Calculated properties

[r²SCAN+rVV10] a shorted capacitor of polar (Pca21) Hf0.5Zr0.5O2 (001) between Ir(110) electrodes, 8 cation planes thick, ordered alloy, fcc Ir strained to fit the film, abrupt single-domain model, polarization counted from cubic fluorite, at the interface that the polarization points away from (remark: not checked against measurements): number of contacts from film Hf to electrode Ir, normalized by interface area = 7.6 per nm², smallest interatomic separation between film-side Hf and electrode-side Ir = 2.99 Å, average Hf–Ir contact length (Hf in the film, Ir in the electrode) = 3.37 Å
[r²SCAN+rVV10] IrO2/o-Hf0.5Zr0.5O2/IrO2 stack in short circuit ((001)-oriented Pca2_1 film, O-terminated (100) electrodes), 4 cation planes thick, ordered alloy, rutile IrO2 strained to fit the film, abrupt single-domain model, polarization counted from cubic fluorite, polarity named as it started, at the interface that the polarization points away from (remark: not checked against measurements; the film distorted out of its phase; the film reconstructed here): number of contacts from film Hf to electrode Ir, normalized by interface area = 6.3 per nm², smallest interatomic separation between film-side Hf and electrode-side Ir = 2.99 Å, average Hf–Ir contact length (Hf in the film, Ir in the electrode) = 3.18 Å